DFT results

According to PBEsol on HSE06 geometries, tungsten at the titanium position in rutile O<sub>2</sub>Ti (P4<sub>2</sub>/mnm) (charge 0, spin 1, about Cs symmetry, nucleus: Ti with 6 O at 1.93 to 2.00 Å, 3.56 Å from the atom with the most spin) (remark: hardly checked against measurements for such a metal; the orbital term is left out, and may be large) has an A<sub>dip</sub>(⁴⁷Ti) (A∥ = A<sub>iso</sub> + 2A_dip) of 0.30 MHz.
At the r2SCAN+rVV10 level, the etch step NF3(g) → F (on 2 Zn) + NF2 (on 1 O) (NF3 breaking its N-F bond) on unpassivated surface of amorphous InGaZnO<sub>4</sub> (1.16 nm² cell) (remark: not checked against measurements; one patch of a glass that a learned potential made) shows an energy barrier from the adsorbed reactants to the transition state of 0.24 eV, an energy of the transition state with respect to the infinitely separated reactants of -0.26 eV, a backward barrier of 1.72 eV and a ΔE‡_overall (maximum of E<sub>j</sub> − E<sub>i</sub> with state j after state i) of 0.24 eV.
According to r2SCAN+rVV10, the reaction GeH3CH3(g) → GeH2CH3* + H* (dissociative adsorption) at the two atoms of one dimer (bare Ge and bare Ge) on otherwise hydrogen-covered germanium (001)-(2×1) surface (2.56 nm² cell) (remark: not checked against measurements) has an adsorption energy before reaction, E(adsorbed) − E(separated) of -0.53 eV and a reaction energy with the separated reactants as the zero of energy, to the product of -1.89 eV.
At the r2SCAN+rVV10 with PBEsol's Born charges and ε∞ level, perovskite GdScO3 ((111) film at 0% biaxial strain, space group P21/c, pseudocubic axes a ≤ b ≤ c, single domain at 0 K and fixed strain) (remark: not checked against measurements; functionals give different space groups) shows a mean zero-frequency dielectric permittivity ε(0) of 27.8, a static out-of-plane permittivity of 25.9, a total (electronic + ionic) dielectric constant along a of 31.5, a zero-frequency dielectric constant for E ∥ b of 26.0 and a c-axis static dielectric constant of 26.0.
According to r2SCAN on r2SCAN+rVV10 geometries, an N atom (in C4H13N2Si; bonded to 2 C and Si; accepting an H bond from O) of the adsorbed product of the step O-H* + SiH(NMe2)3 → O-SiH(NMe2)2* + HNMe2 on hydroxylated wurtzite ZnO(10-10) bearing terminal OH, bridging OH and H<sub>2</sub>O at 3.0, 3.0 and 3.0 per nm² respectively (coverage 0.75 per nm²) (remark: the product may have lower forms) has a ground-state Bader charge of N of -1.49 e, a net Bader charge of the core-ionized nitrogen atom, core-hole charge included of -1.31 e and a change in adsorbate Bader electron population from the ground state to the core-hole state (overestimates electron transfer) of 0.15.
At the r2SCAN meta-GGA level, N on O's site next to N on O's site in monoclinic HfO2 (P21/c) (on the O site with 3 Hf neighbours at a mean 2.08 Å and the O site with 3 Hf neighbours at a mean 2.08 Å, net spin 2 μB at charge +2 and 1 μB at charge +1) (remark: the spin is unsure) shows a configuration coordinate displacement ΔQ for the +2/+1 transition of 2.57 amu^½ Å and a ΔR<sub>max</sub> between charge states +2 and +1 of 0.13 Å.
At the r2SCAN+rVV10 level, the tetragonal polymorph of Hf<sub>0.25</sub>Zr<sub>0.75</sub>O<sub>2</sub> (P42/nmc) with silicon replacing 3.12% of the host cations (stress-free, one quasi-random Zr24Hf7SiO64 cell) (remark: not checked against measurements) shows an average ion-clamped dielectric constant ε<sub>∞</sub> of 4.98.
According to rev-vdW-DF2, the SiH<sub>3</sub>SiHSiH<sub>3</sub> adsorbate on the NiSi(111) slab with mixed Ni–Si termination and a pre-existing Ni adlayer of 7.8 atoms/nm² (1.16 nm² cell) (remark: this method missed its lab check on clean surfaces; an adsorbed state may be short-lived) has a formation energy relative to SiH<sub>4</sub>(g) and H<sub>2</sub>(g) of -3.40 eV and an E<sub>ads</sub> − E<sub>ads</sub>(clean surface), positive if weaker of -2.23 eV.
According to DD-r2SCAN, Zr on Si's site next to interstitial Li in α-quartz SiO2 (P3221) (in its lowest form at each charge) (remark: not checked against measurements) has a relaxation volume in charge state 0 of 44.3 Å3.
At the DD-r2SCAN level, the manganese-calcium pair (Mn<sub>Ga</sub>–Ca<sub>Ga</sub>) in wurtzite GaN (net spin 2 μB at charge +1 and 3 μB at charge 0) shows a (+1/0) CTL above the VBM of 1.00 eV and a (+1/0) CTL below the CBM of 2.69 eV.
At the HSE06 (partly with r2SCAN force constants) + T-matrix and Boltzmann transport level, Fe on In's site in bixbyite In2O3 (Ia-3) (S6-symmetric In site, charge +1, 4 unpaired electrons, no free-carrier scattering, 1e20 defects/cm³) (remark: the same calculation in r2SCAN missed its lab check on dopants that give free carriers; the defect's scattering is probably a little low; leaves out scattering by the defect's spin or reorientation; the change in the bonds probably reaches beyond the atoms calculated) shows a lattice thermal conductivity κ<sub>L</sub> at 200 K of 19.0 W/m-K, a lattice thermal conductivity κ<sub>L</sub> at 400 K of 8.67 W/m-K and a lattice thermal conductivity κ<sub>L</sub> at 600 K of 5.93 W/m-K.
According to HSE06 on r2SCAN geometries, a Zn atom (bonded to 4 O; 3.83 Å from the defect) at interstitial H (charge -1; as H on metal; nearest metals In at 1.9 Å, In at 1.9 Å, Ga at 3.2 Å, Ga at 3.3 Å and Ga at 3.3 Å) in amorphous oxide with a metal composition of In:Ga:Zn = 3:1:1 (remark: such values missed their lab check; a learned potential made the glass; usually not the lowest form at this charge) has an electric quadrupole interaction constant C_Q(⁶⁷Zn) of 14.5 MHz.
According to r2SCAN+rVV10, polar orthorhombic (Pca21) HfO<sub>2</sub> with Ba on 3.12% of the cation sites and W on 3.12% of the cation sites (stress-free, one quasi-random Hf30BaWO64 cell, uniform polarization reversal through the tetragonal structure) (remark: this method missed its lab check; the tetragonal structure is distorted; real films switch at far lower fields) has an intrinsic coercive field from the maximum slope of the switching path, forward of 11.3 MV/cm and a backward-switching intrinsic E<sub>c</sub>, from the steepest gradient of the energy–polarization path of 15.4 MV/cm.
According to r2SCAN+rVV10, the reaction F* + H* → HF(g) (recombinative desorption) at two top atoms that face each other across a trough (Si-F and Ge-H) on otherwise H-passivated Si(110) surface (1.25 nm² cell) (remark: the saddle may be that of another motion) has a d(F–H) at the TS (bond formed) of 0.96 Å, a d(Ge–H) at the TS (bond cleaved) of 3.12 Å, a d(Si–F) at the TS (bond cleaved) of 2.07 Å and a lower bound on the size of the imaginary frequency along the reaction coordinate at the TS of 293 cm^-1.
According to RPBE//r2SCAN+rVV10, the etch step *NH + HF(g) → F (on 1 Mo) + *NH-H (HF splitting its H-F bond; once the site has reacted with 1 HF) on bare β-Mo2N(001) (1.44 nm² cell) (remark: not checked against measurements; its electronic state is in doubt; r2SCAN+rVV10's magnetism here may be an artefact; the surface is metastable, as it has a lower form) has an E<sub>ads</sub> of the reactant prior to reaction (more negative = stronger binding) of -0.34 eV and a reaction energy with the separated reactants as the zero of energy of -1.08 eV.
According to r2SCAN on r2SCAN+rVV10 geometries, an O atom (in HO2; bonded to O, and to Ga of the surface; accepting an H bond from O) of the adsorbed product of the step OH* + H2O2 → OOH* + H2O on β-phase Ga<sub>2</sub>O<sub>3</sub> (010) facet with a hydroxyl layer of 5.8 terminally bound and 5.8 bridge-bonded OH per nm² (coverage 0.73 per nm²) (remark: the product may have lower forms) has a ground-state Bader charge of O of -0.64 e.